Simulation summary

PW91 predicts that the (110) facet of zinc-blende CdS (space group F-43m, No. 216) (t_film = 10.4 Å) has a calculated band gap of 1.58 eV. Experiment gives bulk CdS (zincblende, F-43m) a band gap of 2.4 eV (300 K, direct).